First-principles data

double perovskite Ba₂O₆SbY was studied in DD-r2SCANH with spin-orbit coupling, where its DD-r2SCANH minimum direct gap minus fundamental gap equals 0.00 eV.
Te₂O₅ (ditellurium pentoxide) (P2₁) was studied in DD-r2SCANH with spin-orbit coupling, where its DD-r2SCANH minimum direct gap minus fundamental gap equals 0.20 eV.
GaAs (gallium(III) arsenide) was studied in DD-r2SCANH with spin-orbit coupling, where its DD-r2SCANH minimum direct gap minus fundamental gap equals 0.00 eV.
Within DD-r2SCANH with spin-orbit coupling, sanmartinite (zinc tungstate) is found to have a DD-r2SCANH minimum direct gap minus fundamental gap of 0.04 eV.
Within DD-r2SCANH with spin-orbit coupling, SrZrTeO6 (P312) is found to have a DD-r2SCANH minimum direct gap minus fundamental gap of 0.07 eV.
IrSSb (Pca2₁) was studied in DD-r2SCANH with spin-orbit coupling, where its DD-r2SCANH minimum direct gap minus fundamental gap equals 0.49 eV.
Within DD-r2SCANH with spin-orbit coupling, Cs2AgAlF6 (Fm-3m) is found to have a DD-r2SCANH minimum direct gap minus fundamental gap of 0.00 eV.
Within DD-r2SCANH with spin-orbit coupling, BaCaMoO₆Sr (F4̄3m) is found to have a DD-r2SCANH minimum direct gap minus fundamental gap of 0.07 eV.
Within DD-r2SCANH with spin-orbit coupling, BaNiO₂ (Cmcm) is found to have a DD-r2SCANH minimum direct gap minus fundamental gap of 0.00 eV.
Cu₃K₃P₂ (R3̄m) was studied in DD-r2SCANH with spin-orbit coupling, where its DD-r2SCANH minimum direct gap minus fundamental gap equals 0.044 eV.
CuAlTeSe (Cc) was studied in DD-r2SCANH with spin-orbit coupling, where its DD-r2SCANH minimum direct gap minus fundamental gap equals 0.00 eV.
Within DD-r2SCANH, O₆P₄S₄ (I4̄c2) is found to have a DD-r2SCANH minimum direct gap minus fundamental gap of 0.00 eV.
yttrium gallium garnet (Y₃Ga₅O₁₂) was studied in DD-r2SCANH with spin-orbit coupling, where its DD-r2SCANH minimum direct gap minus fundamental gap equals 0.00 eV.
Within DD-r2SCANH with spin-orbit coupling, Ba2Sb2O7 (Imma) is found to have a DD-r2SCANH minimum direct gap minus fundamental gap of 0.35 eV.
beta-NaFeO2-type magnesium silicon nitride was studied in DD-r2SCANH, where its DD-r2SCANH minimum direct gap minus fundamental gap equals 0.45 eV.
Within DD-r2SCANH with spin-orbit coupling, wurtzite zinc sulphide (P6₃mc) is found to have a DD-r2SCANH minimum direct gap minus fundamental gap of 0.00 eV.